Computed values

| compound | system | method | remark | -1/-2 trap level above the valence band edge of 4H-SiC [eV] |
|---|---|---|---|---|
| carbon interstitial (C_i) in the vicinity of the SiO2–4H-SiC(1-100) interface | 1.2 Å past interface 2 into the amorphous SiO2, for q = +2 bound to 1 C + 3 Si, for q = -2 bound to 4 Si | r2SCAN | one site in one model; one charge is only metastable; includes a wider rearrangement of the stack; the defect moves or rebonds away from this site; the same calculation in HSE06 missed its lab check | 2.77 |